First-principles data

Sr2MgZnP2F2 (P-4m2), 1 + 1 superlattice
functional: r²SCAN
median energy of the optical transitions: 5.011 eV

lead diselenide (Pnnm)
functional: GGA-PBEsol
median energy of the optical transitions: 2.043 eV

NaCl-type magnesium telluride
functional: LDA
median energy of the optical transitions: 4.244 eV

Ge1 Se4 Sn1 (I-4), periodic 3/3 multilayer
functional: HSE
median energy of the optical transitions: 5.566 eV

Cd1 Cs1 La1 S3 (Cmcm)
functional: TPSS
median energy of the optical transitions: 5.938 eV

Mg3 S2 Se2 Zn1 (Cmm2), periodic 1/1 multilayer
functional: HSE
median energy of the optical transitions: 7.628 eV

As1 Bi1 Rb2 Sn2 (P3m1)
functional: r²SCAN
median energy of the optical transitions: 2.775 eV

Ce1 S4 Zr1 (P4/nmm), periodic 2/2 multilayer
functional: r²SCAN
median energy of the optical transitions: 2.804 eV

Pb3SnS2Te2 (Cm)
functional: r²SCAN
median energy of the optical transitions: 2.656 eV

Al2 Cl2 S1 Se1 (Pm)
functional: G0W0+BSE
median energy of the optical transitions: 8.200 eV

Ba2ZnHgO4 (P2/m), 1 + 1 superlattice
functional: HSE
median energy of the optical transitions: 8.677 eV

Ag4 S1 Se4 Si2 Te1 (Cm), periodic 1/1 multilayer
functional: B3PW91
median energy of the optical transitions: 5.858 eV

Br1 Cl1 H2 O2 Sr2 (P3m1)
functional: HSE
median energy of the optical transitions: 10.88 eV

S2 Se1 Te1 Zn4 (I-4)
functional: DD-RSH-CAM
median energy of the optical transitions: 6.759 eV

In1 N2 Sc1 (P-42_1m), periodic 2/2 multilayer
functional: r²SCAN
median energy of the optical transitions: 6.028 eV

delafossite CuAlO2 (R-3m)
functional: MS2
median energy of the optical transitions: 4.373 eV

LaAuO3 (Ama2)
functional: rSCAN
median energy of the optical transitions: 6.471 eV

Ag1 Cu1 S4 Sc2 (I-4), periodic 1/1 multilayer
functional: r²SCAN
median energy of the optical transitions: 4.512 eV

Al1 Cu2 Ga1 S4 (I-4), periodic 1/1 multilayer
functional: r²SCAN
median energy of the optical transitions: 6.209 eV

Ga2SSe2 (I41md)
functional: HSE06+BSE
median energy of the optical transitions: 5.468 eV

Ca2 N3 P1 (Cmc2_1)
functional: HSE
median energy of the optical transitions: 9.264 eV

Ga1 N2 Sc1 (Pmc2_1)
functional: HSE06+BSE
median energy of the optical transitions: 6.102 eV

C1 Zn2 (Fm-3m)
functional: B3LYP
median energy of the optical transitions: 5.224 eV

C2 Cu1 Rb1 (P4/mmm)
functional: HSE06+BSE
median energy of the optical transitions: 3.978 eV

Ba1 Hg1 O2 (R-3m)
functional: GGA-PBEsol
median energy of the optical transitions: 6.563 eV

germanium disulphide (P4_2/nmc)
functional: GW (G0W0 from HSE06)
median energy of the optical transitions: 7.965 eV

CsCN (R3m)
functional: DD-PBE0
median energy of the optical transitions: 15.21 eV

Ba1 Ca1 Mg4 Sb4 (Cmmm), periodic 1/1 multilayer
functional: GGA-PBEsol
median energy of the optical transitions: 2.594 eV

Pb3 Se2 Sn1 Te2 (Cm)
functional: r²SCAN
median energy of the optical transitions: 2.414 eV

gallium sesquitelluride (I4_1md)
functional: PBE0
median energy of the optical transitions: 5.706 eV

K6 O1 S1 Se1 (P-3m1), periodic 2/2 multilayer
functional: r²SCAN
median energy of the optical transitions: 6.311 eV

indium(II) sulfide (Pnnm)
functional: r2SCANh
median energy of the optical transitions: 5.276 eV